Crystal & Symmetry & Case & Theory & Remark & Result \\
\hline
monoclinic HfO$_2$ & - & lithium incorporated on the hafnium sublattice, charge -2, spin 1/2, about C1 symmetry, nucleus: O with 3 Hf at 2.04 to 2.18 Å, 2.73 Å from the atom with the most spin & DD-PBE0 on HSE06 geometries & this charge is never the stable one & isotropic hyperfine parameter a for ¹⁷O -9.20 MHz; anisotropic ¹⁷O hyperfine coupling constant b (A∥ = a + 2b) -7.08 MHz; eQV_zz/h at the ¹⁷O nucleus 1.22 MHz; N↑ − N↓ in the atom's Voronoi cell 0.039 electrons \\
InGaZnO$_4$ & P2/m, no. 10 & defect pair of aluminum incorporated on the zinc sublattice and an oxygen self-interstitial, ordered-cation model, ground-state structure for each q & DD-r²SCAN & not checked against measurements & ΔV$_{rel}$ (q = +1, E$_F$ = E$_V$) 9.2 Å3; relaxation volume in charge state +1 with the Fermi level at the conduction band minimum 12.9 Å3; biaxial strain coefficient of the formation energy ((001) plane, tensile strain positive) in charge state +1, Fermi energy at the valence-band maximum 24 meV/%; dE^f/dε under [100] uniaxial tension, charge state +1, E$_F$ = E$_V$ 26 meV/% \\
amorphous In-Ga oxide (In:Ga = 3:1) & - & O atom (neighbours Ga at 1.90 Å (which has 3 O), Ga at 2.14 Å (4 O), In at 2.19 Å (6 O), In at 2.37 Å (6 O); 2.61 Å from the defect) at an O vacancy (charge 0; the missing O was bonded to 1 In and 2 Ga; nearest metals Ga at 1.6 Å, Ga at 1.9 Å, In at 2.0 Å, Ga at 3.2 Å and In at 3.2 Å), 1 eV broadening, energy scale calibrated to ZnO's measured peak & r²SCAN with a full core hole & not checked against measurements; a learned potential made the glass & O K-edge absorption cross section at the 1st of 2 peaks 0.87 Mb; X-ray absorption cross-section σ at the 2nd of 2 O K-edge peaks 0.83 Mb \\
tetragonal (P42/nmc) ZrO2 with Cd on 9.38% of the cation sites and compensating vacancies on 4.69% of the O sites & - & stress-free, one quasi-random Zr29Cd3O61 cell & PBEsol & the same calculation in r2SCAN+rVV10 missed its lab check; the tetragonal cell is distorted, and is tetragonal only on average & ε$_r$^S (static, mean) 33.8; minimum principal value of the static relative permittivity tensor at fixed strain 28.1; intermediate principal static dielectric constant at constant strain 35.5; highest principal static relative permittivity at constant strain 37.9 \\
Nb (bcc) Sigma 13 (431)[-111] STGB & - & - & r2SCAN & not checked against measurements; the work of separation may be too high; may depend on the cell's size & W$_{sep}$ (work of separation) 3.75 J m-2 \\
AlMe2(OiPr) adsorbed on β-Si3N4(0001) with 6.0 OH and 6.0 NH per nm² & - & molecular adsorption, coverage 0.67 nm⁻² & r²SCAN+rVV10 & the surface is metastable, as it has a lower form & E$_{def}$(surface) 0.72 eV; adsorbate deformation energy 0.75 eV; adsorbate-surface interaction energy relative to the deformed fragments -3.19 eV; non-local dispersion part of the adsorption energy -0.47 eV \\
NbRh$_3$ & P6$_3$/mmc, no. 194 & cell and coordinates from the r²SCAN meta-GGA & PBEsol + Boltzmann transport with a constant mean free path & the same calculation in r2SCAN missed its lab check; may not be converged & low-field Hall coefficient R$_0$ for H ∥ a at T = 295 K 0.588 ×10⁻¹⁰ m³/C; ordinary Hall coefficient R$_0$ in the low-field limit (T = 295 K, H ∥ c, negative for electrons) 2.88 ×10⁻¹⁰ m³/C; directionally averaged low-field Hall coefficient R$_0$ at T = 295 K 1.35 ×10⁻¹⁰ m³/C \\
2H-WS2 & P63/mmc & Cd on W's site, with the pure elements as reservoirs & r²SCAN+rVV10 with HSE06 band edges & not checked against measurements & formation energy (E$_F$ = E$_g$/2) 5.34 eV; equilibrium charge state for a mid-gap Fermi level -1 e \\
In-Y-O in the amorphous phase, cation composition In:Y = 5:1 & - & - & r2SCAN & a learned potential made the glass; not checked against measurements & mean effective mass of electrons 0.249 mₑ; ion-clamped dielectric constant 4.41; density 6.63 g/cm³ \\
organosilica glass (SiCOH) with equimolar CH3 and Si (model composition Si$_{22}$C$_{22}$O$_{33}$H$_{66}$) & - & one He atom, most favorable site in one cell, center to nearest glass atom 2.4 Å before insertion, shortest contact after insertion 2.50 Å for He–H & r²SCAN+rVV10 & not checked against measurements; the glass is a bond-switching model & insertion energy (from the gas phase, negative when bound) -0.02 eV; zero-point energy correction to the solution energy 0.02 eV \\
initially bare Cu(111), after adsorbing 27.3 F per nm² & - & removal of one surface atom as Cu(g), 0.66 nm² cell & RPBE//r²SCAN+rVV10 & not checked against measurements; a rebuilt layer, which a real surface needn't reach; an upper bound & energy cost of removal at the easiest site found, with any ligands abstracted from the surface 3.68 eV \\
amorphous mixed oxide of indium, gallium and zinc in the atomic proportions 1:1:2 & - & Ga atom (bonded to 4 O; 3.76 Å from the defect) at an O vacancy holding one H (charge +1; as H on metal; the missing O was bonded to 1 In, 1 Ga and 2 Zn; nearest metals Zn at 1.9 Å, Zn at 1.9 Å, In at 2.3 Å, Ga at 2.9 Å and Ga at 3.6 Å) & HSE06 on r²SCAN geometries & such values missed their lab check; a learned potential made the glass & quadrupole interaction constant C_Q of the ⁷¹Ga nucleus -12.5 MHz \\